First-principles data

## PdAsS in P213
r²SCAN+rVV10 results
net magnetic moment: 0.0 μB/atom

## CuZn2InSe4 in I-4
r²SCAN+rVV10 results
net magnetic moment: 0.0 μB/atom

## Hg16Cd16O31S in Cm
r²SCANh results
net magnetic moment: 0.0 μB/atom

## Cu9Au5 in C2/m
r²SCAN results
net magnetic moment: 0.0 μB/atom

## Sc16InGe15O56 in R-3m
r²SCAN results
remark: the magnetic order is undecided
net magnetic moment: 0.0 μB/atom

## Cu3AuIn4Te8 in P1
r²SCAN+rVV10 results
net magnetic moment: 0.0 μB/atom

## AgCuAl2S4 in I-42m
r²SCAN+rVV10 results
net magnetic moment: 0.0 μB/atom

## Al31C16SbSe8S8 in P1
r²SCANh results
net magnetic moment: 0.0 μB/atom

## Sc5Ge2Te2 in Cmce
r²SCAN results
remark: the magnetic order is undecided
net magnetic moment: 0.2 μB/atom

## Ca5Al2Sb6 in Pbam
HSE06 results
net magnetic moment: 0.0 μB/atom

## La27WPt17 in P1
r²SCAN results
net magnetic moment: 0.0 μB/atom

## scheelite GdVO4
r²SCAN results
net magnetic moment: 0.0 μB/atom